Within r²SCAN on HSE06 geometries, a vanadium dopant on a boron site in zinc-blende boron nitride (charge -1, spin 3/2, about C3v symmetry, nucleus: B with 4 N at 1.51 to 1.59 Å, 2.6 Å from the atom with the most spin, mean of 6 alike) (remark: in a test radical the isotropic part was over 25% off the all-electron value) is found to have an isotropic ¹¹B hyperfine coupling constant of 5.91 MHz and an A_dip(¹¹B) (A∥ = A_iso + 2A_dip) of 0.96 MHz.